BeZnCd2Se4 (P-42m, #111) was studied in r2SCAN+D4 (remark: doubtful: the cell and its end members may not have kept one structure), where its mixing energy relative to BeZn3Se4 and BeCd3Se4 in the P-43m structure equals 12.60 meV per atom.

Within HSE06, HgPbCl6 (R-3, #148) (lattice fixed to that of HgSnCl6) is found to have a calculated bandgap energy of 1.67 eV.

BaSr2CaO4 (P4/mmm, #123) was studied in SevenNet-0 (machine-learned potential), where its Debye temperature from elastic constants equals 382.6 K.

CaPtSn2Si (I4mm, #107) was studied in PET-OMat-S (machine-learned potential), where its lowest Γ-point phonon frequency excluding acoustic modes (imaginary reported as negative) equals 65.51 cm-1.

NaLiRaSnSe4 (I-4, #82) (uniaxial [001] strain of +1.2%) was studied in PBEsol, where its static εr equals 10.7.

Within PBEsol+SOC, HfVCS (P-6m2, #187) is found to have a calculated bandgap energy of 0.00 eV.

Within r²SCAN, K2AlH5 (P4/mmm) is found to have a calculated minimum direct energy gap of 3.150 eV.

Within PBEsol, MgPb3Sn2Te6 (P3m1, #156) is found to have an elastic constant C13 of 35.68 GPa, an elastic constant C33 of 68.46 GPa, an elastic constant C44 of 38.95 GPa, a Hill-averaged Poisson ratio of 0.265, a vL (polycrystal) of 3.338 km s⁻¹ and an aggregate shear-wave velocity VS of 1.889 km s⁻¹.

VMoS4 (Amm2, #38) was studied in r2SCAN+rVV10 (remark: doubtful: it includes the strain energy of another functional's geometry), where its enthalpy of formation equals -1.04 eV per atom.

Within r²SCAN, RuSn2 (I4/mcm) (-2% biaxial strain in the (110) plane) (remark: without LO-TO splitting) is found to have a maximum zone-center phonon frequency (no LO-TO splitting) of 247 cm-1.

SnGeSTe (R3m, #160) was studied in vdW-DF-C09 (remark: doubtful: the gap is so narrow that the bands may be inverted), where its reciprocal of the direction-averaged inverse hole effective mass equals 0.120 mₑ.

InGa2BP3Sb (Amm2) was studied in PET-OMat-S (machine-learned potential), where its G_Hill equals 42.49 GPa, its polycrystalline Young's modulus (Hill) equals 106.0 GPa, its highest Gamma-point phonon wavenumber of the calculated cell equals 594.7 cm-1, its mixing energy relative to In3BP3Sb and Ga3BP3Sb in the Amm2 structure equals 1.419 meV per atom, its Hill-averaged Poisson ratio equals 0.247 and its Vickers hardness (empirical model) equals 6.416 GPa.

La2Ag4Zn3In (Amm2) was studied in HSE06, where its calculated bandgap energy equals 0.00 eV.

Within PBEsol, K2Ag4BiAs (Pmm2, #25) is found to have an enthalpy of formation of -0.10 eV per atom.

Mg2ScSn (P4/mmm) was studied in LDA, where its lowest Γ-point phonon frequency excluding acoustic modes (imaginary reported as negative) equals 147.1 cm-1.

NiAs-type magnesium telluride (+3% equibiaxial strain in (11-20)) was studied in PBEsol, where its energy relative to the unstrained structure equals 12.65 meV per atom and its mean in-plane stress (negative in compression) equals 2.549 GPa.